Crystal, Space group, Case, Theory, Result
PdCaBN, "P4/nmm, #129", -, r2SCAN meta-GGA, "r2SCAN resistivity of a square wire of width 8 nm at 300 K, including any spin-orbit correction 143.1 uOhm cm; electron transport relaxation time τ_tr at 300 K (Drude model, r2SCAN, incl. any SOC correction) 16.2 fs; Ziman resistivity ρ_e-ph at T = 77 K (r²SCAN plus SOC correction, if any) 8.20 uOhm cm; intraband plasma energy at the r2SCAN level 1.52 eV; temperature coefficient of the phonon-limited resistivity at 300 K (r2SCAN, with any spin-orbit correction) 0.447 % per K; ρ_max/ρ_min over directions (r2SCAN, SOC-corrected where applicable) 4.44"
Ni2CuB, Cmcm, spin-orbit: if heavy, r2SCAN meta-GGA, "r2SCAN resistivity of a square wire of width 8 nm at 300 K, including any spin-orbit correction 18.7 uOhm cm"
YAlC (yttrium aluminum carbide), "Cmcm, #63", -, r2SCAN meta-GGA, "r2SCAN resistivity of a square wire of width 8 nm at 300 K, including any spin-orbit correction 41.1 uOhm cm; electron transport relaxation time τ_tr at 300 K (Drude model, r2SCAN, incl. any SOC correction) 28.8 fs; Ziman resistivity ρ_e-ph at T = 77 K (r²SCAN plus SOC correction, if any) 1.87 uOhm cm; plasma frequency ω_p (r²SCAN, with any spin-orbit correction) 2.77 eV; phonon-limited TCR at 300 K 0.459 % per K; ρ_max/ρ_min over directions (r2SCAN, SOC-corrected where applicable) 2.28"
InTi2N MAX phase, -, -, r2SCAN meta-GGA, "r2SCAN resistivity of a square wire of width 8 nm at 300 K, including any spin-orbit correction 54.0 uOhm cm; electron transport relaxation time τ_tr at 300 K (Drude model, r2SCAN, incl. any SOC correction) 12.6 fs; electron-phonon resistivity at 77 K in the Ziman approximation 2.90 uOhm cm; plasma frequency ω_p (r²SCAN, with any spin-orbit correction) 3.40 eV; temperature coefficient of the phonon-limited resistivity at 300 K (r2SCAN, with any spin-orbit correction) 0.424 % per K; ρ_max/ρ_min over directions (r2SCAN, SOC-corrected where applicable) 1.09"